GGA-PBE run on BaPbTi2O6 [P4/mmm], -2.25% biaxial strain in the (001) plane (remark: doubtful: it includes the strain energy of another functional's geometry) finished: energy relative to the unstrained cell = 30.90 meV/atom
non-SCC DFTB (tight binding) run on alpha-quartz SiO2, -4.5% equibiaxial strain in (0001), other strain components zero finished: energy relative to the unstrained cell = 13.38 meV/atom, mean in-plane stress, positive in tension = -4.323 GPa